First-principles data

Hf2ZrGe2 (P4/mbm)
functional: the bands' velocities (r²SCAN, with PBEsol's spin-orbit correction)
Drude plasma frequency from r2SCAN, SOC-corrected where applicable: 3.44 eV

IrNaO3 (Cmcm)
functional: the bands' velocities (r²SCAN, with PBEsol's spin-orbit correction)
Drude plasma frequency from r2SCAN, SOC-corrected where applicable: 2.30 eV

Pb2Y (Cmcm)
functional: the bands' velocities (r²SCAN, with PBEsol's spin-orbit correction)
Drude plasma frequency from r2SCAN, SOC-corrected where applicable: 4.21 eV

TiHf3N4 (R-3m)
functional: the bands' velocities (r²SCAN, with PBEsol's spin-orbit correction)
Drude plasma frequency from r2SCAN, SOC-corrected where applicable: 6.95 eV

Sn4SbTe7 (P-3m1)
functional: the bands' velocities (r²SCAN, with PBEsol's spin-orbit correction)
Drude plasma frequency from r2SCAN, SOC-corrected where applicable: 2.24 eV

Pt2Ca2Ge (C2/c)
functional: the bands' velocities (r²SCAN, with PBEsol's spin-orbit correction)
Drude plasma frequency from r2SCAN, SOC-corrected where applicable: 3.20 eV

Y3TaPd12 (P4/mmm)
functional: the bands' velocities (r²SCAN, with PBEsol's spin-orbit correction)
Drude plasma frequency from r2SCAN, SOC-corrected where applicable: 3.35 eV

ThYN2 (P4/mmm)
functional: the bands' velocities (r²SCAN, with PBEsol's spin-orbit correction)
Drude plasma frequency from r2SCAN, SOC-corrected where applicable: 5.51 eV

Mo4HfSc (F-43m), spin-orbit: if heavy
functional: the bands' velocities (r²SCAN, with PBEsol's spin-orbit correction)
Drude plasma frequency from r2SCAN, SOC-corrected where applicable: 5.04 eV

Bi2InPd8 (Immm)
functional: the bands' velocities (r²SCAN, with PBEsol's spin-orbit correction)
Drude plasma frequency from r2SCAN, SOC-corrected where applicable: 3.92 eV

ε-TaN (P-62m)
functional: the bands' velocities (r²SCAN, with PBEsol's spin-orbit correction)
Drude plasma frequency from r2SCAN, SOC-corrected where applicable: 3.20 eV

Ba3Cu4Sb4 (C2/m)
functional: the bands' velocities (r²SCAN, with PBEsol's spin-orbit correction)
Drude plasma frequency from r2SCAN, SOC-corrected where applicable: 1.61 eV

Ni5Cu2Sb (I4/mmm)
functional: the bands' velocities (r²SCAN, with PBEsol's spin-orbit correction)
Drude plasma frequency from r2SCAN, SOC-corrected where applicable: 3.92 eV

TaGeSi (P3212)
functional: the bands' velocities (r²SCAN, with PBEsol's spin-orbit correction)
Drude plasma frequency from r2SCAN, SOC-corrected where applicable: 3.61 eV

ReTa2B2 (P4/mbm)
functional: the bands' velocities (r²SCAN, with PBEsol's spin-orbit correction)
Drude plasma frequency from r2SCAN, SOC-corrected where applicable: 4.00 eV

Hf2CBi (P63/mmc)
functional: the bands' velocities (r²SCAN, with PBEsol's spin-orbit correction)
Drude plasma frequency from r2SCAN, SOC-corrected where applicable: 5.30 eV

HfGeSe (P4/nmm)
functional: the bands' velocities (r²SCAN, with PBEsol's spin-orbit correction)
Drude plasma frequency from r2SCAN, SOC-corrected where applicable: 2.22 eV

Y3Hf2N4 (C2/m)
functional: the bands' velocities (r²SCAN, with PBEsol's spin-orbit correction)
Drude plasma frequency from r2SCAN, SOC-corrected where applicable: 2.77 eV

SnAg2Ba2 (Immm), spin-orbit: if heavy
functional: the bands' velocities (r²SCAN, with PBEsol's spin-orbit correction)
Drude plasma frequency from r2SCAN, SOC-corrected where applicable: 2.08 eV

Pt7Li (Fm-3m)
functional: the bands' velocities (r²SCAN, with PBEsol's spin-orbit correction)
Drude plasma frequency from r2SCAN, SOC-corrected where applicable: 5.83 eV

TaSc2C2 (C2/c)
functional: the bands' velocities (r²SCAN, with PBEsol's spin-orbit correction)
Drude plasma frequency from r2SCAN, SOC-corrected where applicable: 2.72 eV

AlWSi (P3212)
functional: the bands' velocities (r²SCAN, with PBEsol's spin-orbit correction)
Drude plasma frequency from r2SCAN, SOC-corrected where applicable: 3.07 eV

SnLa3O (Pm-3m)
functional: the bands' velocities (r²SCAN, with PBEsol's spin-orbit correction)
Drude plasma frequency from r2SCAN, SOC-corrected where applicable: 4.67 eV

Os7B3 (P63mc)
functional: the bands' velocities (r²SCAN, with PBEsol's spin-orbit correction)
Drude plasma frequency from r2SCAN, SOC-corrected where applicable: 2.68 eV

TiP-type HfAs (P63/mmc)
functional: the bands' velocities (r²SCAN, with PBEsol's spin-orbit correction)
Drude plasma frequency from r2SCAN, SOC-corrected where applicable: 2.65 eV

Hf2Sc3N4 (C2/m)
functional: the bands' velocities (r²SCAN, with PBEsol's spin-orbit correction)
Drude plasma frequency from r2SCAN, SOC-corrected where applicable: 2.90 eV

Pt2NiSc4 (R-3m)
functional: the bands' velocities (r²SCAN, with PBEsol's spin-orbit correction)
Drude plasma frequency from r2SCAN, SOC-corrected where applicable: 3.12 eV

Zr3HfN4 (Pm-3m), spin-orbit: if heavy
functional: the bands' velocities (r²SCAN, with PBEsol's spin-orbit correction)
Drude plasma frequency from r2SCAN, SOC-corrected where applicable: 8.84 eV

IrY2Ge (P21/m)
functional: the bands' velocities (r²SCAN, with PBEsol's spin-orbit correction)
Drude plasma frequency from r2SCAN, SOC-corrected where applicable: 2.52 eV

Sn3RhSr (I4mm)
functional: the bands' velocities (r²SCAN, with PBEsol's spin-orbit correction)
Drude plasma frequency from r2SCAN, SOC-corrected where applicable: 3.83 eV

ScHf2N3 (Immm), spin-orbit: if heavy
functional: the bands' velocities (r²SCAN, with PBEsol's spin-orbit correction)
Drude plasma frequency from r2SCAN, SOC-corrected where applicable: 7.36 eV

Sn2MgSb2 (Cmc21)
functional: the bands' velocities (r²SCAN, with PBEsol's spin-orbit correction)
Drude plasma frequency from r2SCAN, SOC-corrected where applicable: 1.81 eV